Relaxed structures from a DFT study of Hg on Ge's site in Ge (Fd-3m); at the measured lattice

They can include metastable forms, forms that only their symmetry keeps from distorting, and reference structures, such as a clean host or a free molecule. Many lattices were held, and may come from another functional. Learned potentials proposed many of the starting structures, and made any amorphous part.

A supercell with the defect (215 Ge and 1 Hg atoms, charge -1, net moment 1 μB), relaxed in HSE06:
216
Lattice="-16.9712 0.0001 0 -0.0001 16.9732 0 0 0 -16.9735" pbc="T T T"
Ge -16.265 0.668 -16.274
Ge -10.61 0.704 -16.266
Ge -13.446 3.527 -16.274
Ge -7.782 3.539 -16.261
Ge -2.157 3.526 -16.281
Ge -16.273 6.353 -16.275
Ge -10.614 6.361 -16.265
Ge -4.957 6.367 -16.264
Ge -13.439 9.186 -16.265
Ge -7.781 9.193 -16.262
Ge -2.124 9.191 -16.267
Ge -16.26 12.019 -16.261
Ge -10.607 12.017 -16.261
Ge -4.946 12.023 -16.269
Ge -13.433 14.845 -16.263
Ge -7.781 14.853 -16.267
Ge -4.976 0.733 -16.247
Ge -2.09 14.827 -16.247
Ge -12.027 2.121 -14.857
Ge -0.718 2.106 -14.884
Ge -14.855 4.945 -14.858
Ge -9.2 4.951 -14.851
Ge -12.025 7.775 -14.852
Ge -0.708 7.774 -14.857
Ge -14.849 10.601 -14.851
Ge -6.36 13.442 -14.856
Ge -3.531 16.269 -14.873
Ge -6.391 2.117 -14.829
Ge -3.534 4.958 -14.85
Ge -6.365 7.783 -14.848
Ge -9.189 10.61 -14.848
Ge -3.535 10.607 -14.85
Ge -12.016 13.434 -14.847
Ge -0.711 13.41 -14.828
Ge -14.839 16.265 -14.846
Ge -9.195 16.265 -14.848
Ge -16.277 3.523 -13.455
Ge -13.43 0.705 -13.43
Ge -7.796 0.706 -13.421
Ge -2.123 0.705 -13.446
Ge -10.614 3.535 -13.438
Ge -4.956 3.536 -13.442
Ge -13.44 6.36 -13.44
Ge -7.781 6.363 -13.437
Ge -2.124 6.37 -13.431
Ge -16.265 9.186 -13.438
Ge -10.609 9.191 -13.437
Ge -4.952 9.196 -13.433
Ge -13.437 12.019 -13.436
Ge -7.774 12.026 -13.436
Ge -2.121 12.004 -13.421
Ge -16.262 14.844 -13.44
Ge -10.605 14.848 -13.431
Ge -4.944 14.857 -13.446
Ge -14.855 2.12 -12.03
Ge -9.2 2.124 -12.018
Ge -3.535 2.121 -12.031
Ge -12.026 4.95 -12.027
Ge -0.709 4.946 -12.03
Ge -6.364 4.952 -12.024
Ge -14.851 7.774 -12.027
Ge -9.193 7.78 -12.024
Ge -3.539 7.785 -12.018
Ge -12.02 10.607 -12.023
Ge -6.362 10.614 -12.02
Ge -0.705 10.6 -12.017
Ge -14.848 13.437 -12.022
Ge -9.186 13.438 -12.019
Ge -3.534 13.441 -12.029
Ge -12.016 16.263 -12.017
Ge -6.36 16.267 -12.029
Ge -0.707 16.266 -12.031
Ge -16.269 0.705 -10.61
Ge -10.606 0.711 -10.606
Ge -4.949 0.707 -10.61
Ge -13.441 3.535 -10.614
Ge -7.78 3.537 -10.609
Ge -2.124 3.531 -10.61
Ge -16.265 6.36 -10.614
Ge -10.61 6.363 -10.61
Ge -4.952 6.363 -10.606
Ge -13.437 9.191 -10.609
Ge -7.778 9.195 -10.607
Ge -2.117 9.194 -10.607
Ge -16.263 12.021 -10.607
Ge -10.606 12.023 -10.606
Ge -4.947 12.03 -10.607
Ge -13.438 14.849 -10.604
Ge -7.771 14.854 -10.606
Ge -2.121 14.853 -10.61
Ge -12.018 2.123 -9.204
Ge -6.361 2.126 -9.196
Ge -0.705 2.123 -9.191
Ge -14.853 4.948 -9.2
Ge -9.191 4.953 -9.196
Ge -3.534 4.952 -9.195
Ge -12.022 7.779 -9.195
Ge -6.363 7.781 -9.193
Ge -0.706 7.783 -9.204
Ge -14.847 10.61 -9.195
Ge -9.19 10.61 -9.193
Ge -3.537 10.608 -9.199
Ge -12.02 13.438 -9.192
Ge -6.36 13.441 -9.19
Ge -0.704 13.441 -9.195
Ge -14.849 16.268 -9.194
Ge -9.194 16.264 -9.2
Ge -3.53 16.272 -9.194
Ge -13.421 0.708 -7.796
Ge -7.786 0.712 -7.785
Ge -2.121 0.709 -7.771
Ge -16.262 3.538 -7.776
Ge -10.611 3.538 -7.786
Ge -4.946 3.533 -7.774
Ge -13.44 6.361 -7.784
Ge -7.777 6.364 -7.777
Ge -2.121 6.38 -7.796
Ge -16.262 9.19 -7.785
Ge -10.607 9.194 -7.778
Ge -4.949 9.196 -7.777
Ge -13.437 12.025 -7.776
Ge -7.774 12.026 -7.776
Ge -2.117 12.017 -7.783
Ge -16.267 14.855 -7.774
Ge -10.605 14.852 -7.777
Ge -4.944 14.858 -7.773
Ge -14.823 2.119 -6.389
Ge -9.198 2.125 -6.369
Ge -3.526 2.129 -6.354
Ge -12.021 4.953 -6.371
Ge -6.362 4.95 -6.364
Ge -0.711 4.977 -6.39
Ge -14.849 7.78 -6.369
Ge -9.189 7.781 -6.367
Ge -3.536 7.778 -6.368
Ge -12.02 10.612 -6.366
Ge -6.361 10.612 -6.365
Ge -0.703 10.603 -6.367
Ge -14.851 13.441 -6.362
Ge -9.189 13.44 -6.365
Ge -3.529 13.434 -6.367
Ge -12.023 16.266 -6.368
Ge -6.372 16.271 -6.371
Ge -0.701 16.277 -6.353
Ge -16.239 0.741 -4.967
Ge -10.612 0.707 -4.951
Ge -13.436 3.54 -4.957
Ge -7.786 3.536 -4.95
Ge -2.088 3.561 -4.968
Ge -16.26 6.363 -4.956
Ge -10.611 6.368 -4.956
Ge -13.435 9.192 -4.955
Ge -7.777 9.196 -4.951
Ge -2.122 9.189 -4.95
Ge -10.605 12.024 -4.95
Ge -4.957 0.711 -4.949
Ge -4.947 6.361 -4.946
Ge -16.267 12.021 -4.947
Ge -4.947 12.027 -4.944
Ge -13.44 14.856 -4.946
Ge -7.775 14.854 -4.945
Ge -2.12 14.854 -4.941
Ge -0.672 2.158 -3.592
Ge -3.601 16.215 -3.563
Ge -12.028 2.122 -3.538
Ge -6.366 2.132 -3.533
Ge -3.535 4.939 -3.536
Ge -14.83 4.969 -3.536
Ge -9.199 4.955 -3.538
Ge -12.016 7.787 -3.539
Ge -6.365 7.78 -3.539
Ge -0.707 7.772 -3.538
Ge -14.846 10.604 -3.538
Ge -9.198 10.603 -3.537
Ge -3.531 10.608 -3.534
Ge -12.021 13.436 -3.539
Ge -6.382 13.42 -3.531
Ge -0.698 13.441 -3.529
Ge -14.862 16.266 -3.535
Ge -9.194 16.27 -3.535
Ge -16.251 3.548 -2.158
Ge -13.443 0.704 -2.122
Ge -7.776 0.708 -2.119
Hg -2.086 0.736 -2.095
Ge -10.613 3.534 -2.123
Ge -4.995 3.579 -2.096
Ge -13.424 6.377 -2.124
Ge -7.804 6.387 -2.124
Ge -2.124 6.357 -2.123
Ge -16.266 9.188 -2.122
Ge -10.607 9.193 -2.123
Ge -4.952 9.192 -2.121
Ge -13.413 11.997 -2.123
Ge -7.79 12.011 -2.117
Ge -2.12 12.026 -2.118
Ge -16.22 14.809 -2.089
Ge -10.609 14.849 -2.12
Ge -4.969 14.834 -2.117
Ge -14.87 2.114 -0.718
Ge -9.193 2.125 -0.707
Ge -3.632 2.151 -0.706
Ge -12.028 4.949 -0.709
Ge -0.714 4.929 -0.72
Ge -6.404 4.99 -0.709
Ge -14.852 7.772 -0.709
Ge -9.203 7.788 -0.703
Ge -3.536 7.776 -0.71
Ge -12.012 10.597 -0.703
Ge -6.364 10.607 -0.704
Ge -0.704 10.609 -0.707
Ge -14.809 13.398 -0.708
Ge -9.195 13.435 -0.704
Ge -3.53 13.441 -0.702
Ge -0.673 16.179 -0.7
Ge -12.025 16.265 -0.709
Ge -6.363 16.271 -0.7
